Computed values

According to r2SCAN molecular dynamics, the recoil ejection of Mo from the surface of Mo(110), with half a layer of O in threefold hollows (2×1) (kick along the outward normal to the Mo atom, which has 10 Mo-Mo and 1 Mo-O bonds to the surface and lies 1.20 Å below the highest atom, 1.12 nm² cell at 0 K, one trajectory after a recoil of 9.246 eV) has a gain in potential energy (at 13.78 fs) of 1.29 eV, a gain in potential energy (at 25.75 fs) of 2.29 eV, a gain in potential energy (at 41.68 fs) of 3.85 eV, a gain in potential energy (at 59.28 fs) of 4.71 eV, a gain in potential energy (at 77.28 fs) of 5.57 eV and a gain in potential energy (at 98.28 fs) of 6.47 eV.
According to DFT (r2SCAN), an O atom (bonded to 3 In; 3.46 Å from the defect) at an O vacancy (charge +2; the missing O was bonded to 3 In and 1 Zn; nearest metals In at 2.4 Å, In at 2.4 Å, In at 2.5 Å, Zn at 2.5 Å and Zn at 3.2 Å) in amorphous multicomponent oxide with In, Ga and Zn cations in a mole ratio of 4:1:1 (remark: such values missed their lab check; a learned potential made the glass) has a quadrupole coupling C_Q of ¹⁷O of 6.51 MHz and a field-gradient asymmetry η of 0.67.